According to r2SCAN+rVV10, the reaction B2H6 → H* + B2H5* (dissociative adsorption) on uncovered Al(111) surface (1.10 nm² cell) (remark: this method missed its lab check on barriers) has a forward reaction barrier from the adsorbed state of 1.10 eV, an apparent activation energy (TS relative to the separated reactants) of 0.90 eV, a reverse barrier of 0.30 eV and an overall reaction barrier, maximum energy rise from any state to a subsequent state of 1.10 eV.

According to HSE06 + one-dimensional multiphonon theory, Fe on Ga's site next to a vacancy of N in wurtzite GaN [P63mc] (net spin 5 μB at charge +1 and 4 μB at charge 0) (remark: from an extrapolated curve; other routes probably dominate; such values missed their lab check badly, and real capture can be far faster) has a σn(T = 300 K) for direct multiphonon capture of an electron at a defect of charge +1 of 2e-20 cm², a σn(T = 150 K) for direct multiphonon capture of an electron at a defect of charge +1 of 8.7e-21 cm², a σn(T = 450 K) for direct multiphonon capture of an electron at a defect of charge +1 of 7.1e-20 cm², a direct multiphonon electron capture coefficient at 300 K for the defect in charge state +1 of 5.1e-13 cm³/s and an Eσ for electron capture near 300 K, initial charge state q = +1 of 0.06 eV.

According to HSE, a N-for-O substitution paired with a Cl-for-O substitution (NO–ClO) in monoclinic ZrO2 [P2_1/c] (charge +1, spin 1/2, on the O site with 3 Zr at a mean 2.09 Å and the O site with 3 Zr at a mean 2.09 Å, about C1 symmetry) (remark: this charge is never the stable one) has a total spin-up minus spin-down population of the Cl atoms of 0.00 electrons, a total spin-up minus spin-down population of the N atoms of 0.86 electrons, a total spin-up minus spin-down population of the O atoms of 0.15 electrons and a total spin-up minus spin-down population of the Zr atoms of -0.01 electrons.

At the LAK on r2SCAN geometries level, cubic SrTiO3 (Pm-3m) with W on 3.7% of the Ti sites (6.2×10²⁰ cm⁻³) (periodic array of neutral dopants, at the undoped r2SCAN lattice, no spin-orbit coupling) (remark: the same calculation in HSE06 missed its lab check) shows a Fermi energy measured from the top of the valence band of 2.707 eV.

According to r²SCAN, an O atom (bonded to 2 In and 2 Ga; to 1 In and 2 Ga without the defect; 3.49 Å from the defect) at an O vacancy (charge 0; the missing O was bonded to 1 In and 2 Ga; nearest metals In at 1.3 Å, Ga at 1.6 Å, In at 3.5 Å, Ga at 3.5 Å and Ga at 3.5 Å) in In-Ga-O in the amorphous phase (In:Ga at. ratio 1:1) (remark: not checked against measurements; a learned potential made the glass; includes a lasting rearrangement of the glass; with the core hole its sign may differ) has an initial-state O 1s core-level binding energy shift relative to the O average in the defect-free film of -0.13 eV and an initial-state O 1s core-level shift (CLS) from the same atom's binding energy in the pristine structure of -0.15 eV.

According to r²SCAN, Cu(Mg) Σ11 (332)/[1-10] symmetric tilt grain boundary, fcc Cu host with Mg at the boundary (one solute atom per 1.20 nm²) (remark: this method missed its lab check) has a min E_seg vs. substitutional solute in bulk Cu (E_seg < 0: segregation favored) of -0.48 eV.

At the HSE level, an interstitial Cu atom paired with an Al-for-Hf substitution (Cu_i–Al_Hf) in monoclinic HfO2 (in its lowest form at each charge) (remark: the supercell may bias an open shell's anisotropy; not checked against measurements) shows a biaxial strain coefficient of the formation energy ((001) plane, tensile strain positive) in charge state +1, Fermi energy at the valence-band maximum of 77 meV/% and a ∂E_form/∂ε for [100] uniaxial loading with free lateral relaxation, tensile strain positive, charge +1, Fermi energy at the VBM of 25 meV/%.

At the HSE06 on r2SCAN+rVV10 geometries level, polar orthorhombic ZrO2 (S.G. 29, Pca21), 3.12% O site vacancies, uncompensated ((001) film at 0% biaxial strain, Zr32O62 cell, uniform polarization reversal with the polar and spacer layers swapping roles) (remark: not checked against measurements) shows a transition-state energy for polarization switching, relative to the initial polar state of 42.9 meV per formula unit.

According to rev-vdW-DF2, Rh in place of one Si atom 5.1 Å below the Si-terminated PtSi(011) surface (axes b < a < c) (remark: this method missed its lab check on pure metals) has a substitutional energy of Rh at the Si site (μ_Rh and μ_Si from the pure solids) of 1.63 eV.

According to r²SCAN, a vacancy on the Se sublattice paired with a Li-for-Zn substitution (VSe–LiZn) in ZnSe (charge +1) has an average Bader charge of 3 Se atoms 3.0 Å from the defect center of -0.93 e, an average Bader charge of 3 Zn atoms 3.7 Å from the defect center of 0.76 e, an average Bader charge of 6 Zn atoms 4.2 Å from the defect center of 0.80 e, an average Bader charge of 2 Se atoms 4.2 Å from the defect center of -0.79 e, an average Bader charge of 3 Zn atoms 4.9 Å from the defect center of 0.80 e and an average Bader charge of 3 Se atoms 5.2 Å from the defect center of -0.79 e.

At the r²SCAN level, a Ga atom (bonded to 4 O; 3.66 Å from the defect) at an O vacancy holding one H (charge -1; as H on metal; the missing O was bonded to 2 In and 2 Ga; nearest metals Ga at 1.6 Å, In at 2.1 Å, Ga at 2.2 Å, In at 2.8 Å and Zn at 3.4 Å) in amorphous mixed oxide of indium, gallium and zinc in the atomic proportions 3:2:1 (remark: such values missed their lab check; a learned potential made the glass; it may ionize in a larger cell; metals trap two of the electrons, and in HSE06 such forms are almost never as stable as charge +1) shows a ⁷¹Ga QCC (C_Q) of 19.9 MHz and an EFG asymmetry parameter η of 0.30.

According to r2SCAN molecular dynamics, one impact of a neutral 25 eV Kr atom on bare Si(100), with buckled dimers (p(2×2)) (incident along the normal, aimed at a point 0.1 Å from the highest Si atom, on a line that passes 0.10 Å from Si at the top and 1.82 Å from Si 1.4 Å below the top, slab at 0 K, depths below the host's highest atom, negative above it) (remark: one trajectory, not a mean) has a projectile depth d(t = 1.3 fs) of -3.90 Å, a projectile depth d(t = 9.9 fs) of -3.25 Å, a projectile depth d(t = 18.5 fs) of -2.60 Å, a projectile depth d(t = 27.4 fs) of -1.96 Å, a projectile depth d(t = 37.3 fs) of -1.32 Å and a projectile depth d(t = 51.5 fs) of -0.69 Å.

At the optB88-vdW//rev-vdW-DF2 level, the elementary step Ti(CH3)Cl3* + * → Ti(CH3)Cl2* + Cl* on Al3Ti(110) with Al termination (remark: this method puts whole depositions too far uphill) shows a ΔE_rxn (species adsorbed separately) of 0.39 eV.

At the r2SCAN+rVV10 level, the reaction O-H* + TaF5 → O-TaF4* + HF (first ligand exchange) on hydroxylated Al2O3(0001) of the α phase, with 15.3 bridging OH groups per nm² (1.37 nm² cell) (remark: so low a frequency is only rough) shows a lower bound on the imaginary barrier frequency ω‡ of 143 1/cm.

At the rev-vdW-DF2 level, the band of the in-plane vibration of H bonded to three Mo (mixed with the up-and-down vibration of H bonded to three Mo; the higher in wavenumber of 2 such; one mode per cell) at the reacting site after the step N2H4 → NHNH2* + H* (N2H4 dissociates at a bond to H) on Mo(110) with a (2×1) half-layer of O in threefold hollows (1.1 nm² cell) (remark: such values missed their lab check in r2SCAN+rVV10; the product may have lower forms) shows a ν̃_harm of 898 1/cm.

According to B3LYP-D4/C-PCM, the third intermediate in the aqueous cleavage of the Si-N bond of SiF2-NH in the ring SiF2NH(SiH2NH)3 (a cluster model of silicon nitride) by water (3 further explicit waters, in pure water, associative path; at this point: adduct) has a Si–N(leaving group) distance of 1.859 Å, an interatomic distance between Si and O in the new bond of 1.661 Å and a ∠(new bond, bond to LG) of 114 °.

At the ωB97X-D3(BJ) level, the transition state of the gas-phase protolysis InCp + PH3 → In(PH2) + CpH (singlet path) shows an imaginary frequency magnitude of 1318 1/cm and a sum of Hirshfeld atomic charges Σq over the fragment from reactant 1 of 0.01 e.

At the GGA-PBEsol level, Zn/Rh(111) (single adatom) (remark: the same calculation in r2SCAN+rVV10 missed its lab check on metal adatoms) shows an adsorption energy relative to the free atom (negative = bound) of -2.002 eV.

At the HSE level, a vacancy on the N sublattice paired with a C-for-N substitution (VN–CN) in beta-Si3N4 (on the N site with 3 Si neighbours at a mean 1.74 Å and the N site with 3 Si neighbours at a mean 1.74 Å, net spin 0 μB at charge -2 and 1 μB at charge -3) (remark: the pair isn't bound at some charges) shows a transition level ε(−2/−3) measured from the VBM of 5.60 eV and a transition level ε(−2/−3) measured down from the CBM of 0.17 eV.

At the r²SCAN level, B on C's site with added H near the interface of SiO2 on 4H-SiC(11-20) (2.2 Å into the 4H-SiC from interface 1) (remark: one site in one model; not checked against measurements) shows a ΔEb (positive if bound) with respect to H_i 6.8 Å deep in the 4H-SiC, EF at midgap(4H-SiC) of 2.57 eV and an E_bind(H) w.r.t. H_i 6.8 Å into 4H-SiC, positive if bound, EF at CBM(4H-SiC) of 0.16 eV.

According to r²SCAN, P migration by the interstitial mechanism in NiSi [Pnma] (at rest P takes a site of Si and pushes that atom out, at the highest saddle for diffusion along [010], P next to 4 Si and 6 Ni) (remark: rough, from a coarse k-mesh) has a defect relaxation volume of 16.1 Å3.

According to r²SCAN, a Nb-for-B substitution (NbB) in zinc blende BP (remark: the spin is unsure) has a number of unpaired spins in charge state +2 of 0.0, a number of unpaired spins in charge state +1 of 1, a number of unpaired spins in charge state 0 of 2, a μ_Nb in the PAW sphere at defect charge state q = +1 of 0.53 μB and a μ_Nb in the PAW sphere at defect charge state q = 0 of 1.17 μB.

According to RPBE on PBEsol geometries, Ti_Zr at the prismatic ⟨a⟩ edge dislocation in Zr [P6_3/mmc] (Burgers vector 1/3⟨11-20⟩, line along [0001], glide plane (1-100), one defect per 10.2 Å of line) (remark: the same calculation in r2SCAN missed its lab check in other metals) has a binding energy to the dislocation (positive = attractive) of 0.21 eV.

According to HSE06-D3(BJ)//r2SCAN+rVV10 with a ωB97M-V cluster correction, the reaction O-H* + Ta(NtBu)(NEtMe)3 → O-Ta(NtBu)(NEtMe)2* + HNEtMe (first ligand exchange) on α-cristobalite SiO2(101) with 4.9 single silanols per nm² (1.63 nm² cell) (remark: not checked against measurements) has a reactant adsorption energy (negative if bound) of -1.27 eV, an E_rxn (non-interacting reactants to non-interacting products) of -1.57 eV, a reaction energy from isolated reactants to adsorbed products (before desorption) of -2.05 eV and a desorption energy of the gas-phase product of 0.48 eV.

According to r²SCAN, oxygen interstitial near the heterointerface of an amorphous HfO2 film on amorphous In3GaZn2O8 (4.3 Å into the amorphous In3GaZn2O8 from interface 2, bonded to 1 In + 2 O at charge +2, bonded to 3 In + 1 Zn at charge -2, Fermi level at the VBM of amorphous In3GaZn2O8, against O2 molecules) (remark: one site in one model; its depth differs with its charge; not checked against measurements) has a defect formation energy in charge state +1 of 1.44 eV.

According to r2SCAN+rVV10, the etch step Cl2(g) → Cl (on a further Br) + Cl (on a further Ge), with the surface's Ge-Br parted, which frees BrCl (the first reaction of Cl2 near the Ge-Ge back bond of (*Ge)3GeBr) on Br-terminated Ge(111) with one Br per top-layer Ge atom (1.25 nm² cell) (remark: not checked against measurements) has an adsorption energy before reaction (negative if bound) of -0.18 eV and a reaction energy relative to the separated reactants of -0.50 eV.

At the optB88-vdW on rev-vdW-DF2 geometries level, an ordered monolayer of the thiol C10H5F17S (R-SH → RS* + ½ H2, R = 1H,1H,2H,2H-perfluorodecyl) on unmodified rhenium (0001) (3.81 molecules per nm², 1 per cell) (remark: not checked against measurements) shows an average reaction energy per adsorbate (uncoated surface and gas as reference, negative = favourable) of -3.04 eV.

At the GGA-PBEsol level, manganese diffusion along the CSL heterointerface of Cu(111) and O-terminated α-phase Al2O3(0001) (matched at 13:4 surface cells, rotated by 13.9°, Al2O3 strained by -4.2% and -4.2%) (remark: the same calculation in r2SCAN missed its lab check; an idealized interface; metastable, as the host can rebuild around the defect) shows an energy of the Mn–vacancy complex on Cu sites above the most stable Mn configuration there of 0.04 eV.

At the r2SCAN+rVV10 on rescaled rev-vdW-DF2 geometries level, S* on Ru(10-11) (1.5 S atoms/nm², most stable site) (remark: the same calculation in rev-vdW-DF2 missed its lab check on pure metals) shows an E_ads(S) vs. H2S(g) − H2(g) (exothermic if < 0) of -3.24 eV.

At the r2SCAN+rVV10 level, ZrO2 in the polar orthorhombic Pca2_1 structure with Sr replacing 3.12% of the cations and O vacancies on 1.56% (compensating) and 3.12% (uncompensated) of the O sites (stress-free, one quasi-random Zr31SrO61 cell, uniform polarization reversal with the polar and spacer layers swapping roles) (remark: not checked against measurements) shows a transition-state energy for polarization switching, relative to the initial polar state of 40.5 meV per formula unit, an energy offset of the reversed-polarization state from the starting state, without dopant migration of 30.4 meV per formula unit and a ½ΔP on switching, c-axis component of 46.2 μC/cm².

According to r2SCAN + spin-orbit coupling, PtCoO2 delafossite (remark: not checked against measurements) has a squared Drude plasma frequency (ħω_p)² along a of 32.1 eV² and a squared Drude plasma frequency (ħω_p)² along c of 0.0129 eV².

According to HSE, a N-for-O substitution paired with a Ga-for-In substitution (NO–GaIn) in bixbyite In2O3 [Ia-3] (charge 0, spin 1/2, on the In site with 6 O at a mean 2.19 Å, about C1 symmetry, nucleus: In with 5 O at 2.15 to 2.23 Å and 1 N at 2.18 Å, 2.18 Å from the atom with the most spin) (remark: the sign means little, as η is near 1) has a CQ(¹¹⁵In) of 137 MHz and an EFG asymmetry parameter η of 0.97.